Calculated properties

Compound	Space group	Theory	Result
MgHgZn2Te4	P3m1	DFT-PBEsol	elastic stiffness c13 27.93 GPa; elastic stiffness c33 82.04 GPa; elastic stiffness c44 12.77 GPa; Voigt-Reuss-Hill Poisson ratio ν_VRH 0.333; longitudinal sound speed in the polycrystalline material 3.339 km s⁻¹; transverse wave speed c_T in a polycrystalline solid 1.672 km s⁻¹
YRuCu	Imma	DFT-r2SCAN	calculated bandgap 0.0 eV